Computed values

We ran r2SCAN+rVV10 on PbPa2O6 (space group P-31m) and found that its calculated band gap is 2.76 eV.

When Mo2O11Ta2 (space group C2/m) is calculated with G0W0 with spin-orbit coupling, the calculated band gap is 3.04 eV.